compound  space group  functional  result
LaTiRh2Al  I-4m2  r²SCAN  zz component of the La electric-field-gradient tensor in its principal axis system 4.61 ×10²¹ V/m²; EFG asymmetry parameter η at the La site 0.00; La NQCC (absolute value) 22.9 MHz; La NQR frequency ν_NQR (highest line) 4.92 MHz; zz component of the Ti electric-field-gradient tensor in its principal axis system 2.34 ×10²¹ V/m²; EFG asymmetry parameter η at the Ti site 0.00
LaGa3SnS7  P2_1/c  r²SCAN  zz component of the La electric-field-gradient tensor in its principal axis system -7.03 ×10²¹ V/m²; EFG asymmetry parameter η at the La site 0.79; La NQCC (absolute value) 35.0 MHz; La NQR frequency ν_NQR (highest line) 7.00 MHz; zz component of the Sn electric-field-gradient tensor in its principal axis system -8.47 ×10²¹ V/m²; EFG asymmetry parameter η at the Sn site 0.06